Crystal & Space group & Case & Theory & Remark & Result \\
\hline
Ti on Ga's site with added H near the interface of amorphous Al2O3 on amorphous InGa3Zn2O8 & - & 2.2 Å into the amorphous InGa3Zn2O8 from interface 1 & HSE06 & one site in one model; shallow levels aren't counted & stable charge across the gap of amorphous InGa3Zn2O8 2 e \\
CuAl2 & #140 & one Ar atom captured by the Cu monovacancy & r²SCAN & not checked against measurements; the small cell strains the interstitial, raising its energy & log10 of the vacancies per host atom needed to trap half of the Ar (100 °C) -24.1; log10 of the vacancies per host atom needed to trap half of the Ar (400 °C) -13.9; log10 of the vacancies per host atom needed to trap half of the Ar (800 °C) -9.2 \\
Ta(CH3C(CH2)CH3)I4(ad) → TaI4(ad) + CH3C(CH2)CH3(ad) on Al3Ta(110) (Al-terminated) & - & - & harmonic transition-state theory on rev-vdW-DF2 & this method missed its lab check on barriers; close to its periodic image, so may depend on the cell's size & log10 of the forward rate constant in s⁻¹ (200 °C) 10.5; log10 of the forward rate constant in s⁻¹ (300 °C) 10.9; log10 of the forward rate constant in s⁻¹ (400 °C) 11.2; log10 of the backward rate constant in s⁻¹ (300 °C, per site at unit coverages) -0.6 \\
La-doped wurtzite AlN with La on 25% of cation sites, filling adjacent (0001) planes one after another & - & Al36La12N48 cell at its equilibrium lattice parameters & PBEsol & not checked against measurements & lattice constant a 3.266 Å; lattice constant c 5.460 Å \\
unsupported (100) thin film of I41/amd anatase TiO2 with a thickness of 8 metal-atom layers & - & 2×1 cell, with 4 × (O replaced by 2 F) on each face per 72 Å² cell & r2SCAN+rVV10 & not checked against measurements; the k-mesh can miss a band edge & electron affinity (from the bulk band edge, mean of both faces) 7.15 eV \\
low-density amorphous structure of InGaZnO4 at 5.53 grams per cubic centimetre & - & In atom (bonded to 5 O at 2.05 to 2.30 Å), no defects, quench #2 & LAK on r2SCAN geometries & such values missed their lab check, which had only other elements; a learned potential made the glass & quadrupole coupling C_Q of ¹¹⁵In -205 MHz \\
Si(110), with one H on each top Si atom & - & reaction Si-H* + SiH3Cl → Si-SiH3* + HCl, 1.25 nm² cell, gas at 10 Pa & transition-state theory on ωB97M-V//r2SCAN+rVV10 & r2SCAN+rVV10 missed its lab check on sticking probabilities; with estimated vibrations & log10 of the rate constant of the reaction from the adsorbed state in s⁻¹ (250 °C) -12.8 \\
adsorbed N2O on Pt(111) & - & - & optB88-vdW//rev-vdW-DF2 & the same calculation in rev-vdW-DF2 missed its lab check & adsorption energy (negative if bound) -0.22 eV; formation energy (against NH3(g), H2O(g) and H2(g)) 4.08 eV \\
a single Ir adatom on monolayer MoSe2 & - & unreacted with the surface & HSE06+D3(BJ)//r2SCAN+rVV10 & the same calculation in r2SCAN+rVV10 missed its lab check; rests on an intact structure that is metastable against reacting with the surface & binding energy against the free atom (positive if bound) 2.85 eV \\
a Ge dangling bond (backed by two Si and one Ge) near the interface of SiO2 on relaxed Si0.75Ge0.25(001) & - & 0.9 Å into the Si0.75Ge0.25 from interface 1, total charge +1, reaction: Ge-H + H in a bond of the channel → bare Ge + H2 & HISS & one path at one site in one model; the same calculation in HSE06 missed its lab check & forward barrier 1.35 eV; reverse barrier 0.58 eV; reaction energy (final less initial state) 0.77 eV \\
amorphous MoO3 surface bearing 4.1 OH groups per square nanometer, a model of the native oxide on Mo metal & - & HfI4 adsorbed, supercell area of 1.46 nm² & transition-state theory on r2SCAN+rVV10 & not checked against measurements; includes a rearrangement of the surface; one patch of a glass that a learned potential made & Arrhenius activation energy of molecular desorption (250 °C) 1.47 eV; log10 of the prefactor of molecular desorption in s⁻¹ (250 °C) 18.2; log10 of the rate constant of molecular desorption in s⁻¹ (150 °C) 0.6; log10 of the rate constant of molecular desorption in s⁻¹ (250 °C) 4.0; log10 of the rate constant of molecular desorption in s⁻¹ (350 °C) 6.2; log10 of the rate constant of molecular desorption in s⁻¹ (450 °C) 7.9 \\
adlayer of C2H4 on Si-terminated IrSi(011) (axes b < a < c) & - & A = 1.57 nm² & r2SCAN+rVV10//rev-vdW-DF2 & not checked against measurements; a forced packing, past saturation & mean adsorption energy per adsorbate (negative if bound) (6.4 per nm²) -1.09 eV; mean adsorption energy per adsorbate (negative if bound) (7.6 per nm²) -0.46 eV \\
wurtzite AlN with Li on 12.5% of the cation sites and P on 12.5% of the cation sites & - & stress-free, one quasi-random Al36Li6P6N48 cell & r2SCAN+rVV10 & - & effective coordination number of N 3.4; mean bond length of N 1.828 Å \\
HCl on SH/H-terminated Ge(100)-(2×1), one of each per dimer, with the SH groups all on one side of the dimer row & - & adsorbed as the whole molecule, 0.78 per square nanometre & HSE06-D3//r2SCAN+rVV10 & not checked against measurements & adsorption energy (negative if bound) -0.36 eV \\
the gas-phase ion-pair formation e⁻ + SiHF2Cl → SiF2Cl⁺ + H⁻ + e⁻ & - & - & r2SCAN-D4//ωB97X-D3(BJ) & not checked against measurements & thermochemical threshold energy at 0 K 11.93 eV \\
ZnO & - & Sr atom occupying a Zn lattice site & DD-RSH-CAM & - & distance from the Sr atom to its nearest neighbour, O (charge +2) 2.26 Å; displacement of the Sr atom from the lattice site (charge +2) 0.89 Å; distance from the Sr atom to its nearest neighbour, O (charge 0) 2.27 Å; displacement of the Sr atom from the lattice site (charge 0) 0.02 Å \\